## HgYAuGa (space group F-43m, no. 216)
WC results
average DOS within approximately ±0.2 eV of the Fermi level: 0.392 states/eV per atom

## Ta6CN2 (space group P-31m, no. 162)
DFT (r2SCAN) results
formation energy: -0.92 eV/atom

## Sc3Ag2Zn (space group P4/mmm, no. 123), using the Sc3Cu2Zn cell parameters
DFT-PBEsol results
lowest zone-center optical phonon frequency (negative if imaginary): 94.12 cm-1

## Sr2PdCu (space group R3m)
DFT (r2SCAN) results
Debye temperature from elastic wave velocities: 161.8 K

## NbTa2Mo (space group Fm-3m, no. 225)
r²SCAN-L results
formation energy: -0.07 eV/atom

## Ba4CuAu3 (space group P-6m2, no. 187)
DFT-PBEsol results
theoretical energy gap: 0.00 eV

## CsK2Rb2F5 (space group C2/m, no. 12), -1% axial strain in the [001] direction
DFT-PBEsol results
E(ε) − E(0): 0.191 meV/atom
uniaxial stress (+ tensile, − compressive): -0.281 GPa

## Ge4Sn2S4TeSe (space group Cm, no. 8)
PET-OMAD-S (machine-learned potential) results
aggregate shear-wave velocity VS: 2.071 km s⁻¹
Debye temperature from elastic wave velocities: 243.1 K

## CsMgI3 (space group P63/mmc)
hybrid DFT (HSE06) results
remark: without LO-TO splitting
highest phonon wavenumber at q = 0 (without LO–TO splitting): 265 cm-1

## AlB2N2P (space group I-4m2, no. 119)
PET-OMAD-S+D3(BJ) (machine-learned potential) results
remark: without LO-TO splitting
highest phonon wavenumber at q = 0 (without LO–TO splitting): 904 cm-1

## Ac2NTeI (space group C2/m, no. 12)
PET-MAD-S 1.6 (machine-learned potential) results
bulk modulus B0: 29 GPa

## Rb6Te2SeS (space group P3)
PET-MAD-S 1.6 (machine-learned potential) results
bulk modulus B0: 15 GPa